First-principles data

We ran Stillinger-Weber (force field) on zinc-blende CdTe in F-43m (-1% biaxial strain in the (001) plane) and found that its lowest ω_opt(Γ) (< 0 if imaginary) is 170.5 cm⁻¹.
We ran DFT (PBEsol) on omega-phase Ti (at 12 GPa) and found that its lowest ω_opt(Γ) (< 0 if imaginary) is 143.5 cm⁻¹, its ab-plane electron-phonon resistivity at 300 K is 39.86 μΩ·cm, its λ_ep is 0.525 and its electron mean free path at 300 K is 3.245 nm. In experiments on Ti (hcp, P63/mmc) at ambient pressure, the electron–phonon coupling constant is 0.38. In experiments on Ti (α, hexagonal close-packed, P63/mmc) at ambient pressure, the resistivity is 45.35 μΩ cm (single crystal, in the basal plane, 298 K).